| Crystal | Symmetry | Method | Result |
|---|---|---|---|
| In₂Pt₃Pd₃ | Pmmm | r2SCAN meta-GGA | plasma frequency ωp 4.78 eV; RMS Fermi velocity 4.15 ×10⁵ m/s; ρ0λ product 10.5 ×10⁻¹⁶ Ω m²; min. plasma freq. 4.27 eV; highest plasma frequency ωp in any direction 5.16 eV; ρλ along the most favorable axis 9.22 ×10⁻¹⁶ Ω m² |
| RbZn₄B₃O₉ | P2/c | r2SCAN meta-GGA | bulk modulus K 62 GPa |
| C₁₅H₁₆N₂O₅ | P2₁ | r²SCAN+rVV10 | average Bader volume of C 9.6 Å³; average Bader volume of H 5.2 Å³; average Bader volume of O 17.1 Å³; average Bader volume of N 10.1 Å³ |
| K4Au7Ge2 | R-3m | r2SCAN meta-GGA | ρλ along the worst axis 54.8 ×10⁻¹⁶ Ω m² |